Formula; System; Method; Result
CF/HfSe3 van der Waals heterostructure; -; HSE06 with r²SCAN's spin-orbit shift; "theoretical E_g(HfSe3) 1.05 eV; theoretical E_g(CF) 4.91 eV"
orthorhombic SnTi3; partner: MgO(001); a learned potential, on a structure that it relaxed and DFT didn't; W_ad on MgO(001) (MLIP energies and relaxed geometry, no DFT relaxation) 0.62 J m-2